DFT results

wurtzite AlN with Zn on 8.33% of the cation sites and Si on 8.33% of the cation sites, (0001) film at +1% biaxial strain, one quasi-random Al40Zn4Si4N48 cell, uniform polarization reversal through the layered hexagonal structure by r2SCAN+rVV10 → mean distance moved by the anions relative to the cations 1.156 Å, Z* of an anion averaged over its travel -3.00 e
Al-doped polar orthorhombic HfO2 (Pca2₁) with Al on 18.8% of cation sites and charge-compensating vacancies on 4.69% of O sites, zero stress, single Hf26Al6O61 SQS, homogeneous polarization switching via Pbcm, O ions crossing the cation planes by r2SCAN+rVV10 (remark: the polar phase is strongly distorted) → mean distance moved by the anions relative to the cations 0.900 Å, Z* of an anion averaged over its travel -2.01 e